Computed values

Calculations on NbS2 (space group R-3m) (-1% biaxial strain in the (0001) plane) with rVV10 yield a density of states within about 0.2 eV of the Fermi level of 0.621 states/eV per atom, a mean Fermi velocity of 4.208 10⁵ m/s, an energy relative to the unstrained cell of 2.087 meV/atom and a mean in-plane stress, positive in tension of -1.706 GPa.

Calculations on InZn3GaSe6 (space group R3m) with r²SCAN+D3(BJ) yield a formation energy of -0.70 eV/atom.

Calculations on TaNbSi3As (space group Cm) with DFT-PBEsol yield a density of states within about 0.2 eV of the Fermi level of 0.582 states/eV per atom.

Calculations on Zn4SnSiO8 (space group I-4) with DFT-PBEsol (remark: doubtful: the cell and its end members may not have kept one structure) yield an energy of mixing from Zn2SiO4 and Zn2SnO4 in the I-42d structure of 33.60 meV/atom.

With evGW0@r²SCAN, we obtain for SnSi3 (space group P-4m2) (+3% uniaxial strain along [100]) a calculated smallest direct gap of 0.703 eV.

Calculations on CsCaCO3F (space group P-6m2) with mBJ (remark: doubtful) yield a hole mass (harmonic mean over directions) of 2.232 m_e.

Calculations on LiRuF₆ (space group P312) with PBEsol+SOC yield a magnetic moment of 0.37 μB/atom.

Calculations on Mg₂ZnCdTe₄ (space group Pm) (+2.4% biaxial (001) strain at constant perpendicular cell length) with AM05 yield a calculated smallest direct gap of 1.333 eV.

With r²SCAN+rVV10, we obtain for Zn4TeSeCl4 (space group C2/m) a density of states within about 0.4 eV of the Fermi level of 0.072 states/eV per atom.

Calculations on Ni2PtMn (space group P4/mmm) with SOGGA yield a volume of 12.0 Å³/atom.

With DFT (r2SCAN), we obtain for tantalum disilicide (TaSi₂) (space group Fddd) (remark: without LO-TO splitting) a highest zone-center phonon of 438 cm-1.

Calculations on Mg5HgO6 (space group P2/m) with PET-OMat-S (machine-learned potential) yield a volume of 10.6 Å³/atom.

With PBEsol+D3, we obtain for Cs₄Cu₄Te₃Se (space group Cm) (-1.5% [100] uniaxial strain) an energy relative to the unstrained cell of 0.557 meV/atom and a uniaxial stress, positive in tension of -0.312 GPa.

With hybrid DFT (HSE06), we obtain for antiperovskite Sr₃PbO (space group Pm3̄m) (+1% biaxial strain parallel to (110)) a calculated smallest direct gap of 0.193 eV, an energy relative to the unstrained cell of 1.863 meV/atom and a mean in-plane stress, positive in tension of 1.064 GPa.

With HSE06+D3(BJ), we obtain for BiSbAlS₄Cl (space group Cm) (remark: without LO-TO splitting) a highest zone-center phonon of 370 cm-1.

Calculations on NaNCO (space group R3m) (P = 10 GPa) with DFT-PBEsol yield a calculated band gap of 4.56 eV.

Calculations on magnesium orthotitanate (Mg₂TiO₄) (space group Imma) with hybrid DFT (HSE06) yield a calculated smallest direct gap of 5.241 eV.

Calculations on MgCd₅S₂Te₄ (space group P3m1) (P = 6 GPa) with revM06 yield a calculated smallest direct gap of 2.517 eV.

With DFT (r2SCAN), we obtain for Co₅Al₄Ge (space group P4/mmm) a bulk modulus of 184 GPa.

Calculations on LuCoIrGe₂ (space group I4̄m2) with DFT-PBEsol yield a formation energy of -0.65 eV/atom.

Calculations on ZrNi₄Sn (space group F4̄3m) with MACE-MPA-0 (machine-learned potential) (remark: without LO-TO splitting) yield a highest zone-center phonon of 311 cm-1.

Calculations on CdBiS₂I (space group C2/m) with DFT-PBEsol (remark: without LO-TO splitting) yield a highest zone-center phonon of 289 cm-1.

With hybrid DFT (HSE06), we obtain for Ti3Co (space group Immm) (+3% shear strain between [100] and [001]) a density of states within about 0.2 eV of the Fermi level of 0.772 states/eV per atom, a mean Fermi velocity of 3.341 10⁵ m/s, an energy relative to the unstrained cell of 3.044 meV/atom and a shear stress of 2.177 GPa.

Calculations on MoWSi₂C₄ (space group P3m1) with RPA@r²SCAN yield a formation energy of 0.21 eV/atom.